Calculated properties

We ran SOGGA on a Te_Pd^× center (12-fold site) in a sheet of SnPd5Te2 (vs. pure elements, 32 atoms/cell) (remark: doubtful: it includes the strain energy of another functional's geometry) and found that its defect formation energy is 2.63 eV.
We ran hybrid DFT (HSE06) on a (001) surface slab of WNb2 (~10 Å thick, outermost Nb replaced by Si) and found that its calculated band gap is 0.00 eV.
When the (110) surface of Al2SiTe [I-42d, #122] (6.3 Å thin film) is calculated with HISS, the calculated band gap is 0.65 eV.
We ran DFT (PBEsol) on an ultrathin sheet of SbSeO [C2, #5] (4-layer slab) and found that its calculated band gap is 0.92 eV.
When the (010) surface of LaScC [Pmmn] (9.2 Å film) is calculated with DFT (r2SCAN), the work function is 2.67 eV.
We ran rev-vdW-DF2 on Ta substituting for In in wurtzite InAs [P63mc] (12.5% Ta) (remark: doubtful: the moment doesn't fit the electron count, so bands are partly filled on this k-mesh) and found that its net spin moment of the cell is 1.43 μB and its largest spin moment on one atom is 0.728 μB.
When an ultrathin sheet of ruthenium monosulfide (RuS) [P4/nmm, #129] (2-layer slab) is calculated with r²SCAN+D3(BJ), the work function is 4.80 eV.
When RuMn4Nb5 [P4/mmm, #123] is calculated with MACE-MPA-0 (machine-learned potential), the elastic constant C44 is 63.07 GPa, the Poisson's ratio (Hill average) is 0.349, the longitudinal speed of sound in a polycrystal is 6.073 km/s, the transverse speed of sound in a polycrystal is 2.928 km/s and the elastic Debye temperature is 399.4 K.
When Pd4AuIn3 [P4/mmm] is calculated with DFT (PBEsol), the density of states within about 0.4 eV of the Fermi level is 0.353 states/eV per atom.
We ran DFT-LDA on Sc substituting for Cd in chalcopyrite CdSiAs2 [I-42d] (1 in 8) (remark: doubtful) and found that its net spin moment of the cell is 0.444 μB and its largest spin moment on one atom is 0.262 μB.
We ran hybrid DFT (HSE06) on the (100) surface of MgLa2N2 [I4/mmm] (9.3 Å film) (remark: doubtful: it includes the strain energy of another functional's geometry) and found that its surface energy is 1.15 J/m2.
When the (010) surface of ordered InP0.4As0.4Sb0.2 [Cm, #8] (6.5 Å thin film) is calculated with MACE-MPA-0 (machine-learned potential), the surface energy is 0.47 J/m2.